Computed values

The band of the antisymmetric N-H stretch of weakly hydrogen-bonded NH2 bonded to Si (one mode per cell) at the reacting site after the step N-H* + Hf(NMe2)4 → N-Hf(NMe2)3* + HNMe2 on amorphous Si3N4 surface terminated with 4.3 NH2 and 4.3 NH groups per nm² (in-plane cell area of 1.2 nm²) was studied in PBEsol (remark: not checked against measurements; one small patch, and a learned potential made the glass; the product may have lower forms), where its surface-normal component of the infrared intensity per cell equals 1.4 km/mol.

Within PBEsol ΔSCF on r2SCAN+rVV10 geometries, a C atom (bonded to 3 H and C; one of 4 alike) of intact adsorbed Zr(NEtMe)4 on bare Mo(110) (coverage 0.65 per nm²) (remark: its lab check passed, but had no case like this; a charge-transfer final state, so the main line may lie higher) is found to have a C 1s core-level binding energy (CLBE, Fermi-level reference, aligned to one measured peak) of 285.36 eV.

An O atom (bonded to 2 In and 1 Ga; 3.19 Å from the defect) at an O vacancy holding two H (charge +2; as one H on metal and a hydroxyl; the missing O was bonded to 3 In and 1 Zn; nearest metals In at 2.1 Å, In at 2.2 Å, Zn at 2.7 Å, In at 2.7 Å and Zn at 2.9 Å) in amorphous oxide with a metal composition of In:Ga:Zn = 3:1:1 was studied in r2SCAN (remark: not checked against measurements; a learned potential made the glass; without the cell's charged background, about 0.2 eV higher per unit of positive charge; with the core hole its sign may differ), where its initial-state O 1s core-level binding energy shift relative to the O average in the defect-free film equals -0.03 eV and its defect-induced initial-state shift in the O 1s binding energy of the same atom equals -0.01 eV.

Sc on Cu's site in Cu2O (Pn-3m) was studied in r2SCAN with HSE06 band edges (remark: a further charge may be stable), where its most positive thermodynamically stable charge state equals 2 e and its lowest stable charge state q equals 0.00 e.

an SnS-type monolayer of PbGeSe2 (Ge and Se above, Pb and Se below) (uniform polarization reversal at fixed lattice) was studied in HSE06 on r2SCAN+rVV10 geometries (remark: not checked against measurements; not at this method's own saddle), where its activation barrier for polarization switching equals 150.74 meV per 4-atom cell.

Within HSE06 on r2SCAN geometries, an In atom (bonded to 6 O at 2.08 to 2.50 Å) in amorphous oxide with a metal composition of In:Ga:Zn = 2:1:3 (undefected host, quenched structure no. 6) (remark: such values missed their lab check, which had only other elements; a learned potential made the glass) is found to have a C_Q(¹¹⁵In) of 171 MHz.

A surface Sn atom (bonded to 5 O, and to O of the adsorbate; 1.9 Å below the adsorbate-free surface's top heavy atom) beside the adsorbed product of the step OH* + H2O2 → OOH* + H2O on hydroxylated SnO2(110) surface of rutile carrying 4.7 terminal plus 4.7 bridging OH per nm² (adsorbed at a surface density of 0.78 × 10¹⁴ per cm²) was studied in HSE06 ΔSCF on r2SCAN+rVV10 geometries (remark: its lab check passed, but had no case like this; the product may have lower forms), where its Sn 3d5/2 chemical shift referenced to the substrate's own Sn 3d5/2 line equals 0.01 eV.

Within DD-r2SCAN, Hf-site Cr (Cr_Hf) in hafnium zirconate (HfZrO4) (No. 7) (net magnetization 3 μB (q = -1), 4 μB (q = -2)) (remark: the host also self-traps holes; such barriers missed their lab check, and real ones can be far lower) is found to have a hole capture barrier from Marcus theory (initial charge state -2) of 1.70 eV.

Within LAK ΔSCF on r2SCAN geometries, the metal atom (of those within 4 Å) whose 1s level changes most at an O vacancy (charge +2) in amorphous In-Ga oxide (In:Ga = 1:5) (remark: not checked against measurements; a learned potential made the glass; without the cell's charged background, about 0.2 eV higher per unit of positive charge; some sites aren't minima in HSE06; most sites include a lasting rearrangement of the glass) is found to have an In 3d core-level shift (CLS) averaged over 6 In sites and referenced to the mean In binding energy in the defect-free film of 0.42 eV, a min. ΔBE(In 3d) (6 In sites, vs. mean In BE of the defect-free film) of 0.13 eV and an In 3d core-level binding energy shift relative to the In average in the defect-free film (maximum over 6 sites where the atom is In) of 0.64 eV.

the gas-phase protonolysis TS for SiH2I2 + H2O2 → SiHI2OOH + H2 (on the singlet potential energy surface) was studied in ωB97X-D3(BJ), where its r(Si–H) for the bond being broken equals 1.71 angstrom, its Si-H Mayer bond order (breaking bond) equals 0.55, its r(H–O) for the bond being broken equals 1.15 angstrom, its H-O Mayer bond order (breaking bond) equals 0.49, its bond-forming Si···O distance equals 1.83 angstrom and its Mayer bond index for the forming Si-O bond equals 0.80.

Within r2SCAN+rVV10, a substrate-free ZrO2 film 6 cation layers thick, cut parallel to the (110) plane of the tetragonal P42/nmc crystal (planes indexed using lattice constants 3.6, 3.6, 5.2 Å, surface oxygen replaced by NH, 1 on each face of the 26 Å² cell) (remark: not checked against measurements; it may have no barrier to the lower form; only metastable) is found to have a relative energy (vs. this slab's lowest-energy structure found) of 120 meV per cation.

The reaction O-H* + ZnEt2 → O-ZnEt* + C2H6 (first ligand exchange) on hydroxylated MgO(111), with 13.1 bridging OH per nm² (in-plane supercell area of 0.91 nm²) was studied in r2SCAN+rVV10, where its saddle-point distance R(H···C) of the bond formed in the reaction equals 1.55 angstrom, its saddle-point distance R(Zn···O) of the bond formed in the reaction equals 2.07 angstrom, its TS bond length of the scissile O-H bond equals 1.16 angstrom, its TS bond length of the scissile Zn-C bond equals 2.37 angstrom and its lower bound on the magnitude of the unstable-mode frequency at the transition state equals 932 1/cm.

Within PBEsol (partly with r2SCAN force constants) + T-matrix, C-site Mo (Mo_C) in 3C-carborundum (No. 216) (net charge +2, off-centre Mo in the optimised geometry) (remark: not checked against measurements; the defect's scattering is probably a little low; a charged defect's resonance can depend on the cell's size; from a small supercell, whose images affect the defect strongly) is found to have a lowest resonance frequency of phonon scattering from scattering phase shifts, sharp and broad resonances alike of 3.6 THz.

centrosymmetric orthorhombic (Pbcn) HfO2 with Al dopants on 3.12% and V dopants on 3.12% of the metal sites (zero stress, one Hf30AlVO64 special quasirandom structure (SQS)) was studied in r2SCAN+rVV10 (remark: not checked against measurements), where its ΔE relative to the polar Pca2_1 phase equals 30.0 meV per formula unit.

A free-standing 1.13 nm thick (111) film of platinum (Pt) (No. 225) (slab of 5 atomic layers, ordered F adlayer (7.5 atoms/nm²) on the top surface, 300 K, transport along [1-21]) was studied in r2SCAN on rescaled PBEsol geometries (remark: not checked against measurements), where its conductance per unit width in the ballistic limit (Fermi energy shifted by -0.2 eV) equals 22.5 G₀/nm, its conductance per unit width in the ballistic limit (Fermi energy shifted by -0.1 eV) equals 22.1 G₀/nm, its conductance per unit width in the ballistic limit (Fermi energy shifted by +0.1 eV) equals 18.5 G₀/nm and its conductance per unit width in the ballistic limit (Fermi energy shifted by +0.2 eV) equals 16.1 G₀/nm.

wet-chemical oxidation of the Si-Si bond in the SiGe model cluster Si(OH)3-Si(SiH3)2GeH3 by aqueous peracetic acid (multistep oxidation in 1 M etchant with 3 extra explicit solvent waters) was studied in ωB97M-V/SMD//B3LYP-D4 (remark: this method missed its lab check), where its Gibbs free energy of association of the separated reactants into the reactant complex at 25 °C equals 10.8 kJ mol⁻¹, its Gibbs free energy difference ΔG at 25 °C of transition state 1 (Si-O formation accompanied by H transfer) with respect to the sum of the isolated reactants equals 68.5 kJ mol⁻¹, its ΔG of the first intermediate (adduct) vs. separated reactants at 25 °C equals 59.3 kJ mol⁻¹, its Gibbs free energy of the second intermediate (adduct) relative to the separated reactants at 25 °C equals 41.1 kJ mol⁻¹, its ΔG_TS3 (relative to separated reactants, Si-O formation, Si-Si cleavage, O-O cleavage, H transfer, T = 25 °C) equals 65.7 kJ mol⁻¹ and its Gibbs free energy of the product complex relative to the separated reactants at 25 °C equals -506.8 kJ mol⁻¹.

Within r2SCAN+rVV10, a loss peak (mostly the O-H stretch of weakly hydrogen-bonded OH bonded to Si; the higher in wavenumber of 2 such) in the infrared difference spectrum (after less before, reacting groups only, field normal to the surface, 20 cm-1 line width) of the step La-O-H* + HfCl4 → La-O-HfCl3* + HCl (earlier: LaCp3 binds at O-H and loses Cp as CpH, then H2O replaces the grafted group's Cp with OH, releasing CpH (twice)) on hydroxylated α-cristobalite SiO2(101) (single silanols, 4.9 OH/nm²) (in-plane cell area of 1.6 nm²) (remark: such values missed their lab check in r2SCAN+rVV10; other bonds also changed, which the equation doesn't show; the product may have lower forms) is found to have a band position (harmonic approximation) of 3780 1/cm.

one O atom on free-standing graphene with a divacancy whose 4 rim atoms each carry one H (TS geometry for crossing the membrane) was studied in r2SCAN+rVV10, where its highest harmonic vibrational frequency of the guest (sheet fixed) equals 789 1/cm, its harmonic vib. freq. of the guest (2nd highest, frozen host) equals 349 1/cm and its 3rd highest guest harmonic frequency in the rigid-membrane approximation equals 204 1/cm.

Within BEEF-vdW on rescaled rev-vdW-DF2 geometries, Si/Ti-terminated Ti5Si3(0001) with one Ti atom 3.8 Å below the surface replaced by Rh (remark: the same calculation in rev-vdW-DF2 missed its lab check on pure metals) is found to have a Rh_Ti defect formation energy with chemical potentials from solid Rh and solid Ti of -0.20 eV.

A surface O atom (bonded to H and Al, and to Al of the adsorbate; level with the adsorbate-free surface's top heavy atom; one of 3 alike) beside intact adsorbed AlCl3 on AlN(0001) with its top Al layer fully capped by OH and H2O in a 3:1 ratio (adsorbed at a surface density of 1.00 × 10¹⁴ per cm²) was studied in r2SCAN on r2SCAN+rVV10 geometries (remark: the slab has an unscreened polarization field; the surface is metastable, as it has a lower form; a bond of the surface opens), where its Bader charge on O in the ground state equals -1.51 e, its atoms-in-molecules (AIM) charge on O with the core vacancy present and its charge counted equals -1.00 e and its initial-state ΔBE(O 1s) range across like atoms (max − min) equals 0.09 eV.

Within ωB97M-V/SMD//B3LYP-D4, the second transition state in the aqueous oxidation of the Ge-Ge bond of Ge(OH)2F-GeH3 (a cluster model of germanium) by HO2⁻ (3 further explicit waters, etchant at 1 mol/L, multistep oxidation; at this point: Ge-O forms, Ge-Ge breaks and O-O breaks) (remark: probably too high, as this functional overestimates saddles with a long O-O bond) is found to have a WBI(Ge–Ge_leaving) of 0.58, a charge of the central Ge in Knizia's intrinsic atomic orbital scheme of 1.50 e and a leaving-germanium IAO charge of 0.29 e.

Within LAK on r2SCAN geometries, an O atom (bonded to 1 In and 2 Ga; 3.30 Å from the defect) at an O vacancy with one H 2.6 Å away (charge -1; as H on metal; the missing O was bonded to 3 In; the metals nearest to the vacant site are In at 1.7 Å, In at 1.8 Å, In at 2.3 Å, In at 3.1 Å and Ga at 3.4 Å) in amorphous oxide with a metal composition of In:Ga:Zn = 2:1:1 (remark: such values missed their lab check; a learned potential made the glass; it may ionize in a larger cell; metals trap two of the electrons, and in HSE06 such forms are almost never as stable as charge +1) is found to have a ¹⁷O C_Q of 4.18 MHz.

Within rev-vdW-DF2, CHCC(O)CHCHCC/Rh(100) (remark: this method missed its lab check) is found to have an energy of formation from CH4(g), H2O(g) and H2(g) of 7.38 eV.

Within r2SCAN on r2SCAN+rVV10 geometries, a C atom (bonded to 2 H and 2 C) of intact adsorbed EtCOOH on (2×2) phase of fcc-site O on Ir(111) at 1/4 ML coverage (adsorbed at a surface density of 0.98 × 10¹⁴ per cm²) (remark: at best metastable, as a reacted form is lower) is found to have a Bader charge on C in the ground state of 0.07 e.

Within PBEsol ΔSCF on r2SCAN+rVV10 geometries, an I atom (bonded to 4 Cu of the surface; one of 2 alike) of reacted SiH2I2 (split into SiH2 (on Cu) and 2 × I (on Cu)) on bare Cu(100) (coverage 0.99 per nm²) (remark: its lab check passed, but had no case like this; other products may be lower) is found to have an I 3d5/2 core-level binding energy (CLBE, Fermi-level reference, aligned to one measured peak) of 619.65 eV.

Within HSE06, As on B's site next to a vacancy of B in cubic BAs (F-43m) (in its lowest form at each charge) (remark: the spin is unsure; not checked against measurements) is found to have a (1+/0) level relative to the valence band maximum of 0.30 eV, a pressure coefficient of ε(+1/0) − EV of -9 meV/GPa and a shift per unit pressure of the (+1/0) trap depth measured from the conduction band edge, EC − ET of 3 meV/GPa.

An O atom (bonded to 2 In and 1 Ga; to 2 In and 2 Ga without the defect; 3.10 Å from the defect) at interstitial H (charge +1; as a hydroxyl; nearest metals Ga at 2.2 Å, Ga at 2.4 Å, Ga at 2.5 Å, In at 2.9 Å and Ga at 3.3 Å) in indium gallium oxide (amorphous, 1 In per 2 Ga) was studied in r2SCAN (remark: such values missed their lab check; a learned potential made the glass), where its ¹⁷O C_Q equals 4.41 MHz and its η (EFG) equals 0.54.

Within HSE06 on r2SCAN geometries, an O atom (bonded to 1 Ga and 2 Zn; 2.77 Å from the defect) at interstitial H (charge +1; as a hydroxyl; nearest metals Zn at 2.4 Å, Zn at 2.4 Å, Zn at 2.4 Å, Ga at 2.6 Å and Zn at 2.8 Å) in gallium zinc oxide (amorphous, 1 Ga per 2 Zn) (remark: such values missed their lab check; a learned potential made the glass; includes a lasting rearrangement of the glass) is found to have a ¹⁷O C_Q of 5.57 MHz.

Within r2SCAN+rVV10//rev-vdW-DF2, the cleavage of AlCl2I* into AlCl2* and I* on the Al/Cu-terminated (101) surface of θ-phase CuAl2 (remark: this method puts whole depositions too far uphill) is found to have an energy of reaction with all species adsorbed separately of -0.16 eV.

the reaction Al(CH3)2(Cp)* → Al(CH3)2* + (Cp)* on Al-terminated D023-ZrAl3(110) was studied in rev-vdW-DF2 (remark: the barrier may be far too high, as the path may not begin at the reactant's lowest pose), where its d(Al–C) at the transition state for the bond being cleaved equals 2.40 angstrom, its imaginary frequency of the transition state (magnitude, rigid slab) equals 82 1/cm, its net Bader charge of the adsorbate at the transition state equals -1.11 e and its zero-point energy contribution to the forward activation barrier equals -0.03 eV.

Within r2SCAN on HSE06 geometries, C on O's site next to Nb on Hf's site in monoclinic HfO2 (P21/c) (charge -2, spin 1/2, on the O site with 4 Hf at a mean 2.20 Å, about C1 symmetry, nucleus: Nb with 1 C at 1.99 Å and 6 O at 2.10 to 2.36 Å, part of the defect and with the most spin) (remark: not checked against measurements) is found to have an eQV_zz/h of the ⁹³Nb nucleus of 95.3 MHz.

A surface Ti atom (bonded to 5 N, and to Cl of the adsorbate; level with the adsorbate-free surface's top heavy atom; one of 4 alike) beside intact adsorbed GeCl4 on clean TiN(100) (adsorbed at a surface density of 0.86 × 10¹⁴ per cm²) was studied in r2SCAN on r2SCAN+rVV10 geometries (remark: partly dissociated, with a bond stretched by over 18%), where its Bader charge on Ti in the ground state equals 1.89 e and its atoms-in-molecules (AIM) charge on Ti with the core vacancy present and its charge counted equals 1.51 e.